When an antiparallel-stacked SnSe2 bilayer (interlayer sliding, AbC AcB → AbC BaC) (P = 1 GPa along the layer normal, ABC notation starting at the bottom, uppercase for anion sites) is calculated with optB86b-vdW (remark: not checked against measurements; sensitive to the choice of valence shells), the shear DW energy (FK model) is 0.969 eV/nm, the Frenkel-Kontorova tensile soliton energy is 1.570 eV/nm and the FK-model width of a tensile domain boundary is 4.02 nm.
We ran r²SCAN+rVV10 on an antiparallel-stacked SnS2 bilayer (interlayer sliding, AbC AcB → AbC BaC) (P = 8 GPa along the layer normal, ABC notation starting at the bottom, uppercase for anion sites) (remark: not checked against measurements) and found that its shear DW energy (FK model) is 1.635 eV/nm, its Frenkel-Kontorova tensile soliton energy is 2.660 eV/nm and its FK-model width of a tensile domain boundary is 2.78 nm.
We ran r²SCAN+rVV10 on a 0°-aligned BN bilayer undergoing interlayer slip from Ab-Bc to Ab-Ca stacking (+4% equibiaxial strain, bottom-up stacking notation, uppercase anions) (remark: not checked against measurements) and found that its shear DW energy (FK model) is 0.765 eV/nm, its Frenkel-Kontorova tensile soliton energy is 1.145 eV/nm and its FK-model width of a tensile domain boundary is 9.42 nm.
We ran optB86b-vdW on 2L H-MoTe2 (parallel, AbA BcB → AbA CaC sliding) (anion positions in capital letters, lowest atomic plane first) (remark: not checked against measurements; sensitive to the choice of valence shells) and found that its shear DW energy (FK model) is 0.912 eV/nm, its Frenkel-Kontorova tensile soliton energy is 1.461 eV/nm and its FK-model width of a tensile domain boundary is 5.29 nm.
When parallel bilayer MoS2 on the sliding pathway with initial state AbA BcB and final state AbA CaC (+2% equibiaxial strain, bottom-up stacking notation, uppercase anions) is calculated with rev-vdW-DF2 (remark: not checked against measurements; sensitive to the choice of valence shells), the shear DW energy (FK model) is 0.926 eV/nm, the Frenkel-Kontorova tensile soliton energy is 1.502 eV/nm and the FK-model width of a tensile domain boundary is 5.76 nm.
We ran rev-vdW-DF2 on parallel bilayer MoSe2 on the sliding pathway with initial state AbA BcB and final state AbA CaC (anion positions in capital letters, lowest atomic plane first) (remark: not checked against measurements; sensitive to the choice of valence shells) and found that its shear DW energy (FK model) is 0.920 eV/nm, its Frenkel-Kontorova tensile soliton energy is 1.471 eV/nm and its FK-model width of a tensile domain boundary is 5.93 nm.
When parallel bilayer WS2 on the sliding pathway with initial state AbA BcB and final state AbA CaC (P = 0.5 GPa along the layer normal, ABC notation starting at the bottom, uppercase for anion sites) is calculated with r²SCAN+rVV10 (remark: not checked against measurements), the shear DW energy (FK model) is 1.047 eV/nm, the Frenkel-Kontorova tensile soliton energy is 1.679 eV/nm and the FK-model width of a tensile domain boundary is 6.62 nm.
We ran r²SCAN+rVV10 on bilayer α-In2Se3 (tetrahedral sides facing each other) sliding from AcBbA BcCaB to AcBbA CaAbC stacking (+1% equibiaxial strain, bottom-up stacking notation, uppercase anions) (remark: not checked against measurements; a layer's own planes slip at some shifts, so it may keep its form only by symmetry) and found that its shear DW energy (FK model) is 0.690 eV/nm, its Frenkel-Kontorova tensile soliton energy is 1.238 eV/nm and its FK-model width of a tensile domain boundary is 6.43 nm.
When parallel bilayer WSe2 on the sliding pathway with initial state AbA BcB and final state AbA CaC (+4% equibiaxial strain, bottom-up stacking notation, uppercase anions) is calculated with r²SCAN+rVV10 (remark: not checked against measurements), the shear DW energy (FK model) is 0.848 eV/nm, the Frenkel-Kontorova tensile soliton energy is 1.348 eV/nm and the FK-model width of a tensile domain boundary is 6.04 nm.
We ran rev-vdW-DF2 on a 0°-aligned InSe bilayer with one layer shifting laterally from AbbA BccB to AbbA CaaC registry (-1% equibiaxial strain, bottom-up stacking notation, uppercase anions) (remark: not checked against measurements; sensitive to the choice of valence shells) and found that its shear DW energy (FK model) is 0.625 eV/nm, its Frenkel-Kontorova tensile soliton energy is 1.048 eV/nm and its FK-model width of a tensile domain boundary is 5.85 nm.